tetragonal SrTiO$_{3}$, migration of the Cl interstitial, charge state -1; HSE; migration barrier in all three dimensions 1.53 eV
MgO [Fm-3m], (210) surface, ending in half a plane of MgO over MgO; r²SCAN; position of filled surface states above the valence band edge 0.21 eV; energy of the lowest unoccupied surface state below the CBM 1.75 eV; half the trace of the surface stress tensor (tensile positive) 1.8 N/m
GeSiS4 [I-4], (001) surface, ending in half a plane of Ge over 2 S, from the bulk band edges; r²SCAN; VBM depth below vacuum 7.0 eV
GdTi2O5 [Pbam], (101) surface, ending in Ti over GdO2, pattern: 1 of 2 that end so, from the bulk band edges; r²SCAN+U; VBM depth below vacuum 3.2 eV
Ca$_{2}$(Se$_{2}$O$_{5}$)(SeO$_{3}$) [No. 2], O vacancy (V$_{O}$), site 2i at 0.25 0.07 0.96, in the growth that favours it most; r²SCAN with HSE06 band edges (remark: further charges may be stable); formation energy (E$_{F}$ = E$_{g}$/2) 1.27 eV
zircon-type ZrSiO$_{4}$, migration of the Au interstitial, charge state +1; HSE; migration barrier height along [0 0 1] 0.15 eV
La$_{2}$ZnRhO$_{6}$ [No. 14], neutral Zn vacancy (V$_{Zn}$), Zn-rich; r²SCAN; unrelaxed E$_{form}$ 4.67 eV; change in net magnetic moment 2 μB
Rb3Tl2I5 [C2/m], Ba on Rb's site, site 4i at 0.2 0 0.8; r²SCAN+rVV10 with HSE06 band edges (remark: further charges may be stable); zero-phonon line for hole capture in charge state 0 3.14 eV; lattice relaxation energy for hole capture by the 0 charge state 1.00 eV; average phonon energy for hole capture in charge state 0 6 meV; Huang–Rhys factor S (lower bound, hole capture, q = 0) 168.1; classical hole capture barrier (q = 0) 1.16 eV; peak photon energy emitted if hole capture by the 0 charge state is radiative 2.15 eV
Ta2AlC MAX phase [P63/mmc], (10-11) surface, ending in Al over Ta; r²SCAN; electron work function 4.1 eV
SrMg$_{2}$Sb$_{2}$ [No. 164], La-on-Sr substitution (La$_{Sr}$); r²SCAN+rVV10 with HSE06 band edges; (+/0) donor level above the valence band 1.48 eV; (+/0) donor level below the conduction band 0.02 eV
Cd$_{3}$ZnO$_{4}$ [No. 31], O vacancy (V$_{O}$), site 4b at 0.23 0.68 0.6, in the growth that favours it most; r²SCAN with HSE06 band edges (remark: further charges may be stable); defect formation energy of the +2 charge state for E$_{F}$ at the valence band edge -1.99 eV; defect formation energy of the 0 charge state for E$_{F}$ at the valence band edge 0.28 eV
luzonite Ga3AlAs4 [P-43m], (110) surface, ending in GaAlAs2 over Ga2As2, from the bulk band edges; HSE; EA 3.8 eV
4H-SiC [No. 186], Mg–Al complex (Mg$_{Si}$–Al$_{Si}$); HSE; (0/-) acceptor level above the valence band 0.65 eV; (0/-) acceptor level below the conduction band 2.49 eV; (-/2-) double acceptor level above the valence band 1.03 eV; (-/2-) double acceptor level below the conduction band 2.11 eV; (2-/3-) triple acceptor level above the valence band 1.82 eV; (2-/3-) triple acceptor level below the conduction band 1.32 eV
wurtzite ZnTe [No. 186], O-on-Te substitution (O$_{Te}$), in the growth that favours it most; r²SCAN+rVV10 with HSE06 band edges; defect formation energy of the 0 charge state for E$_{F}$ at the valence band edge 1.75 eV; defect formation energy of the -1 charge state for E$_{F}$ at the valence band edge 3.50 eV; defect formation energy of the -2 charge state for E$_{F}$ at the valence band edge 5.50 eV
sapphire (Al$_{2}$O$_{3}$), H–Mg complex (H$_{i}$–Mg$_{Al}$); HSE; pairing energy for Mg$_{Al}^{•}$ + H$_{i}^{•}$ -> (Mg$_{Al}$–H$_{i}$)$^{••}$ (positive means attraction) 0.59 eV; pairing energy for Mg$_{Al}$′ + H$_{i}^{•}$ -> (Mg$_{Al}$–H$_{i}$)$^{×}$ (positive means attraction) 0.75 eV; pairing energy for Mg$_{Al}$′ + H$_{i}$′ -> (Mg$_{Al}$–H$_{i}$)′′ (positive means attraction) -0.33 eV
AgHg$_{2}$AlS$_{4}$ [No. 121], (100) surface, outermost layer 2 S, subsurface AgHg$_{2}$Al, from the bulk band edges; HSE; EA 5.5 eV
ZnRh$_{2}$Se$_{4}$ [No. 227], Zn-on-Rh antisite defect (Zn$_{Rh}$); r²SCAN with HSE06 band edges (remark: further charges may be stable); number of unpaired electrons in the 0 charge state 1; number of unpaired electrons in the -1 charge state 0.00
RbAlF4 [P4/mbm], (100) surface, ending in F over RbAlF2; r²SCAN; outward relaxation of surface F atoms relative to the slab center -0.05 Å
Al4SnO7 [Pmn21], Sb on Sn's site; r²SCAN with HSE06 band edges (remark: further charges may be stable); zero-phonon line for hole capture in charge state 0 3.09 eV; lattice relaxation energy for hole capture by the 0 charge state 1.71 eV; average phonon energy for hole capture in charge state 0 47 meV; Huang–Rhys factor S (lower bound, hole capture, q = 0) 36.2; classical hole capture barrier (q = 0) 0.28 eV; peak photon energy emitted if hole capture by the 0 charge state is radiative 1.39 eV
Ag$_{3}$PdF$_{8}$ [No. 166], (0001) surface, outermost layer 3 F, subsurface F; r²SCAN; outward relaxation of surface F atoms relative to the slab center -0.08 Å
VP$_{2}$O$_{7}$ [No. 43], (100) surface, outermost layer O, subsurface P, from the bulk band edges; r²SCAN+U; VBM depth below vacuum 8.2 eV
ErBi$_{2}$O$_{4}$Cl [No. 123], Bi vacancy (V$_{Bi}$); r²SCAN with HSE06 band edges (remark: further charges may be stable); ZPL energy for electron capture by the -2 charge state 1.32 eV; E$_{rel}$ (e⁻ capture at q = -2) 1.02 eV; mean phonon energy ħω for electron capture at q = -2 41 meV; lower bound on the Huang–Rhys factor S for electron capture in charge state -2 25.2; classical electron capture barrier for charge state -2 0.02 eV
Bi$_{3}$RuO$_{7}$ [No. 20], (001) surface, outermost layer 2 O, subsurface BiRu, from the bulk band edges; r²SCAN; EA 5.0 eV
Ba$_{3}$Sc$_{2}$Cr$_{2}$As$_{2}$O$_{5}$ [No. 139]; r²SCAN; net magnetization 0.0 Bohr magnetons per atom
GaVO$_{4}$ [No. 12], (100) surface, outermost layer O, subsurface V; r²SCAN; surface energy per unit area 0.8 J/m2
PrHo3S6 [P21/m], self-trapped hole; r²SCAN (remark: no self-trapped carrier was found); self-trapping energy 0.00 eV
MgBeSe2 [I-42d], interstitial H, in the growth that favours it most; r²SCAN with HSE06 band edges; formation energy (E$_{F}$ = E$_{g}$/2) 2.01 eV
Ag$_{3}$NbSe$_{2}$S$_{2}$ [No. 35], Nb vacancy (V$_{Nb}$); r²SCAN+rVV10 with HSE06 band edges; (+/0) donor level above the valence band 0.26 eV; (+/0) donor level below the conduction band 2.03 eV; (0/-) acceptor level above the valence band 0.99 eV; (0/-) acceptor level below the conduction band 1.30 eV
Mg$_{2}$Cd$_{2}$TeSe$_{3}$ [No. 5], H in an interstitial position (H$_{i}$), in the growth that favours it most; r²SCAN+rVV10 with HSE06 band edges; defect formation energy of the +1 charge state for E$_{F}$ at the valence band edge 0.51 eV; defect formation energy of the 0 charge state for E$_{F}$ at the valence band edge 2.62 eV; defect formation energy of the -1 charge state for E$_{F}$ at the valence band edge 3.47 eV
Ag$_{6}$Mo$_{10}$O$_{33}$ [No. 2], Ag vacancy (V$_{Ag}$), site 2i at 0.35 0.01 0.25, in equilibrium with the phases into which the crystal would decompose; r²SCAN with HSE06 band edges (remark: further charges may be stable); defect formation energy of the -1 charge state for E$_{F}$ at the valence band edge 2.23 eV
Ce2NiGa10 [I4/mmm], (001) surface, ending in half a plane of Ga over Ga and Ce; r²SCAN; magnetic moment within the atomic spheres of the uppermost Ce atoms 0.90 μB
TeSe [P1], N on Se's site, site 1a at 0.73 0.77 0.84; r²SCAN+rVV10 with HSE06 band edges; emission FWHM at room temperature for electron capture in charge state 0 0.29 eV